First-principles data

amorphous InGaZnO$_{4}$ quenched at 270 K/ps, O atom (neighbours Ga at 1.88 Å (which has 5 O), Ga at 1.92 Å (5 O), In at 2.29 Å (6 O); 2.6 Å from the defect) at interstitial H (charge -1; as H on metal; nearest metals Ga at 1.6 Å, Zn at 2.5 Å, Zn at 2.8 Å, Ga at 3.1 Å and Ga at 3.2 Å) by LAK on r2SCAN geometries (remark: such values missed their lab check; a learned potential made the glass; usually not the lowest form at this charge) -> oxygen-17 quadrupolar coupling C_Q -4.02 MHz, electric field gradient asymmetry parameter 0.86